## strontium copper oxide SrCu2O2 (No. 141), Cd replacing Cu, 12.5% Cd-doped
hybrid DFT (HSE06) results
remark: doubtful: the cells may differ in a second way, such as a distortion that only some of them made, so their differences needn't come from the stated change
theoretical widest gap near the Fermi level: 1.670 eV
observed: undoped SrCu2O2 (tetragonal, I41/amd): optical gap = 3.3 eV (direct, approximate)